Computed values

DFT (PBE) gives the Sb_Si defect (site 2 of 2) in vanadium nickel silicide V₆Ni₁₆Si₇ (#225) (1 out of 7) a length of lattice vector a of 11.20 angstrom, a doped-site bond distance d_avg, averaged over the 8 nearest neighbours of 2.386 angstrom and a change in average atomic volume of 3.914 %. DFT (PBEsol) gives a (11-20) slab of sodium lithium sulfide Na₃LiS₄ (#187) (4.3 Å thick) a surface formation energy of 0.35 J/m^2.